First-principles data

Crystal & Space group & Case & Theory & Remark & Result \\
\hline
CuNb3O8 & P21/c & holes & HSE06 with spin–orbit coupling & The holes are so heavy that they may hop rather than move in bands, which the calculation assumes & 300 K Seebeck coefficient when doped to 1e+18 carriers per cubic centimeter 743 μV/K; 300 K Seebeck coefficient when doped to 1e+19 carriers per cubic centimeter 545 μV/K; 300 K Seebeck coefficient when doped to 1e+20 carriers per cubic centimeter 346 μV/K; 300 K Seebeck coefficient when doped to 1e+21 carriers per cubic centimeter 146 μV/K \\
PtSe & P4$_2$/mmc, tetragonal & at 300 K & DFT-r2SCAN & - & lattice thermal conductivity κ$_L$ in the a direction 40 W m-1 K-1; LTC along the b-axis 40 W m-1 K-1; LTC along the c-axis 34 W m-1 K-1 \\
Ba$_2$Cu$_2$CoO$_2$S$_2$ & I4/mmm, tetragonal & - & r²SCAN and PBEsol+U & - & electronic contribution to the dielectric constant 7.58; phonon contribution to the static permittivity 10.0; refractive index 2.75; n$_{max}$ − n$_{min}$ 0.113; reflectivity below the band gap 0.218; electronic polarizability volume 25.5 Å³ per formula unit \\
ScZnIn2 & P4/mmm & Zn 2p core level, reference: zinc, in space group 194 & DFT-r2SCAN & - & E$_B$ referred to the Fermi level 1021.56 eV; chemical shift of the core level -0.24 eV; ΔBE (initial-state contribution) -0.33 eV; screening correction to the initial-state core-level shift 0.09 eV \\
BaCaAuBi & F$\bar{4}$3m, cubic & - & r²SCAN+rVV10 and r²SCAN & - & largest longitudinal component of the piezoelectric stress tensor in any direction 0.39 C m⁻²; absolute hydrostatic piezoelectric constant d$_h$ 0.0 pC/N; largest squared electromechanical coupling coefficient for thickness vibration 1.0 %; largest thin-film piezoelectric coefficient e$_{31}$,f 0.69 C m⁻² \\
LaCoGe & P4/nmm, tetragonal & - & DFT-r2SCAN & - & per-axis rms displacement of La atoms from equilibrium at 298 K 0.084 angstrom; per-axis rms displacement of Co atoms from equilibrium at 298 K 0.088 angstrom; per-axis rms displacement of Ge atoms from equilibrium at 298 K 0.084 angstrom \\
YBi(PO$_4$)$_2$ & I$\bar{4}$m2, tetragonal & - & DFT-r2SCAN & - & per-axis rms displacement of Y atoms from equilibrium at 0 K 0.035 angstrom; per-axis rms displacement of Bi atoms from equilibrium at 0 K 0.030 angstrom; per-axis rms displacement of P atoms from equilibrium at 0 K 0.039 angstrom; per-axis rms displacement of O atoms from equilibrium at 0 K 0.058 angstrom \\
Cs$_4$PbCl$_6$ & R$\bar{3}$c, rhombohedral & - & r²SCAN+rVV10 & - & average Cs vibrational frequency ω$_{av}$ 56 cm-1; average Pb vibrational frequency ω$_{av}$ 69 cm-1; average Cl vibrational frequency ω$_{av}$ 119 cm-1 \\
Ag2PtF6 & R-3 & - & r²SCAN+rVV10 & - & vibrational free energy at 50 K 46 meV/atom; vibrational free energy at 100 K 41 meV/atom; vibrational free energy at 200 K 23 meV/atom; vibrational free energy at 298 K -4 meV/atom; vibrational free energy at 600 K -127 meV/atom; vibrational free energy at 1000 K -347 meV/atom \\
tetrapotassium cadmium hexachloride (K$_4$CdCl$_6$) & R$\bar{3}$c, rhombohedral & - & r²SCAN+rVV10 & - & average on-site harmonic force constant for potassium 32 N/m; average on-site harmonic force constant for cadmium 96 N/m; average on-site harmonic force constant for chlorine 47 N/m \\
vanadium antimonate (VSbO$_4$) & I4$_1$md, tetragonal & - & DFT-r2SCAN & - & vibrational free energy at 50 K 75 meV/atom; vibrational free energy at 100 K 74 meV/atom; vibrational free energy at 200 K 68 meV/atom; vibrational free energy at 298 K 56 meV/atom; vibrational free energy at 600 K -17 meV/atom; vibrational free energy at 1000 K -168 meV/atom \\
laurionite-type barium hydroxide iodide & - & - & r²SCAN+rVV10 & - & average Ba vibrational frequency ω$_{av}$ 89 cm-1; average O vibrational frequency ω$_{av}$ 326 cm-1; average H vibrational frequency ω$_{av}$ 1514 cm-1; average I vibrational frequency ω$_{av}$ 64 cm-1 \\
SrCa$_3$S$_4$ & Cmmm, orthorhombic & n-type carriers & r²SCAN with spin–orbit coupling & - & maximum power factor per unit relaxation time (PF/τ) at 300 K 11 ×10¹⁰ W/(m K² s); maximum power factor per unit relaxation time (PF/τ) at 600 K 30 ×10¹⁰ W/(m K² s); maximum power factor per unit relaxation time (PF/τ) at 900 K 55 ×10¹⁰ W/(m K² s) \\
layered alpha-lithium metaaluminate & - & at 300 K & DFT-r2SCAN & - & κ-weighted median phonon group velocity for transport along the most conductive direction 4.6 km/s; κ-weighted median phonon lifetime for transport along the most conductive direction 2.5 ps \\
caesium tetrafluoroberyllate (Cs$_2$BeF$_4$) & Pnma, orthorhombic & - & DFT-r2SCAN & - & per-axis rms displacement of Cs atoms from equilibrium at 298 K 0.141 angstrom; per-axis rms displacement of Be atoms from equilibrium at 298 K 0.126 angstrom; per-axis rms displacement of F atoms from equilibrium at 298 K 0.161 angstrom \\
L21 Ni$_2$NbAl & - & - & DFT-r2SCAN & - & frequency of the most intense Raman mode 117 cm-1 \\